At the PET-OMAD-S (machine-learned potential) level, the (001) face of rock-salt ScN (t_film = 9.0 Å) shows an E_surf of 1.36 J m⁻².

At the r²SCAN+rVV10 level, the (110) face of orthorhombic CuIn₄ (Ccce) (t_film = 5.5 Å) (remark: doubtful: it includes the strain energy of another functional's geometry) shows an E_surf of 0.65 J m⁻².

At the SevenNet-0 (machine-learned potential) level, the (100) face of orthorhombic Mg₂SnO₄ (Pbam) (t_film = 13.0 Å) shows an E_surf of 1.42 J m⁻².

At the DFT-LDA level, the (010) face of MoPt2-type VNi₂ (t_film = 3.5 Å) shows an E_surf of 3.71 J m⁻².

At the GGA-PBE level, the (11-20) surface of In3PAsSb (P3m1) (8.9 Å film) shows an E_surf of 0.37 J m⁻².

According to GGA-PBE, the (010) surface of Li2GaAlO4 (C2/m) (4.3 Å film) has an E_surf of 1.76 J m⁻².

At the GGA-PBEsol level, the (110) surface of Ni3In2Bi2 (C2/m) (7.9 Å film) (remark: doubtful: it includes the strain energy of another functional's geometry) shows an E_surf of 1.15 J m⁻².

According to GGA-PBE, the (11-20) face of trigonal RuCoNiGe₆ (P3m1) (t_film = 4.1 Å) has an E_surf of 0.92 J m⁻².

According to MACE-MPA-0 (machine-learned potential), the (11-20) face of rhombohedral Pb₅S₃Se₂ (R-3m) (t_film = 6.3 Å) has an E_surf of 0.42 J m⁻².

According to WC, the (0001) surface of hcp Ag (P63/mmc) (7.3 Å film) (remark: doubtful: it includes the strain energy of another functional's geometry) has an E_surf of 1.02 J m⁻². In experiments on Ag (Fm-3m), the mean surface energy is 1.14 J/m² (crystal-vapor).

At the LDA (VWN) level, the (110) face of B2 ScRu (Pm-3m) (t_film = 11.2 Å) (remark: doubtful: it includes the strain energy of another functional's geometry) shows an E_surf of 2.17 J m⁻².

At the revPBE level, the (11-20) face of rhombohedral RuIr (R-3m) (t_film = 8.1 Å) (remark: doubtful: it includes the strain energy of another functional's geometry) shows an E_surf of 2.75 J m⁻².

At the GGA-PBE level, the (010) face of monoclinic Al₃BP₄ (Cm) (t_film = 7.4 Å) shows an E_surf of 0.62 J m⁻².

At the GGA-PBEsol level, the (010) surface of YScO3 (P21/m) (5.6 Å film) shows an E_surf of 1.33 J m⁻².

According to RPBE+U, the (11-20) face of 9R-ZnS (t_film = 7.7 Å) (remark: doubtful: it includes the strain energy of another functional's geometry) has an E_surf of 0.30 J m⁻².

At the GGA-PBE level, the (010) surface of Sc3Al2N5 (Immm) (4.4 Å film) shows an E_surf of 1.00 J m⁻².

According to DFT-LDA, the (001) surface of MgZnO2 (I41/amd) (4.3 Å film) (remark: doubtful: it includes the strain energy of another functional's geometry) has an E_surf of 1.09 J m⁻².

According to SevenNet-l3i5 (machine-learned potential), the (111) face of vacancy-ordered double perovskite Rb₂TeCl₆ (Fm-3m) (t_film = 12.2 Å) has an E_surf of 0.03 J m⁻².

According to DFT-LDA, the (110) surface of TiNbGa2 (Pmmm) (4.5 Å film) has an E_surf of 1.85 J m⁻².

According to GGA-PBEsol, the (100) face of tetragonal In₃AsSb₂ (I-4m2) (t_film = 6.8 Å) has an E_surf of 0.49 J m⁻².

At the GGA-PBEsol level, the (001) face of cubic TiC (t_film = 17.2 Å) shows an E_surf of 1.88 J m⁻². In experiments on TiC (Fm-3m), the mean surface energy is 1.19 J/m² (polycrystal).

According to r2SCAN meta-GGA, the (110) face of sphalerite-type CdSe (t_film = 12.9 Å) (remark: doubtful: it includes the strain energy of another functional's geometry) has an E_surf of 0.36 J m⁻².

At the GGA-PBEsol level, the (010) face of orthorhombic CoNiSi₂ (Pmc2₁) (t_film = 5.8 Å) shows an E_surf of 3.32 J m⁻².

According to GGA-PBE, the (11-20) face of rhombohedral PdAu (R-3m) (t_film = 8.6 Å) has an E_surf of 1.30 J m⁻².